Simulation summary

With LAK on r²SCAN geometries, we obtain for an In atom (neighbours O at 2.05, 2.06, 2.12, 2.27 and 2.33 Å; nearest metal In at 3.28 Å; 6.58 Å from the defect) at an O vacancy holding one H (charge 0; as H on metal; the missing O was bonded to 2 In and 1 Zn; nearest metals In at 2.0 Å, Zn at 2.1 Å, In at 2.6 Å, Ga at 3.2 Å and Ga at 3.3 Å) in a-InGaZnO4 obtained at a quenching rate of 270 K ps⁻¹ (remark: a learned potential made the glass; it may ionize in a larger cell; this form is never the stable one in HSE06) a s-projected atomic spin population (PAW sphere) of 0.009 electrons, a spin-up minus spin-down p occupancy of the atom's PAW sphere of 0.004 electrons and a d contribution to the atomic spin moment inside the PAW sphere of 0.000 electrons.
Calculations on a Ga atom (neighbours O at 1.86, 1.87, 1.87 and 1.88 Å; nearest metal Zn at 2.83 Å; 4.24 Å from the defect) at an O vacancy holding one H (charge 0; as H on metal; the missing O was bonded to 2 Ga and 1 Zn; nearest metals Zn at 1.7 Å, Ga at 1.8 Å, Ga at 2.2 Å, Zn at 3.8 Å and Zn at 3.8 Å) in amorphous Ga-Zn oxide (Ga:Zn = 2:1) with r2SCAN (remark: a learned potential made the glass; the structure isn't a minimum in HSE06; it may ionize in a larger cell; this form is never the stable one in HSE06) yield a s-projected atomic spin population (PAW sphere) of 0.007 electrons, a spin-up minus spin-down p occupancy of the atom's PAW sphere of 0.004 electrons and a d contribution to the atomic spin moment inside the PAW sphere of 0.001 electrons.